Computed values

Compound  Symmetry  Case  Functional  Result
CoMnV6  #65  at 2.5 GPa  HISS  density of states within about 0.4 eV of the Fermi level 0.643 states/eV per atom
Sr10N4SeS3  #1  -2% biaxial strain in the (010) plane  r²SCAN+D3(BJ)  computed smallest direct gap 1.292 eV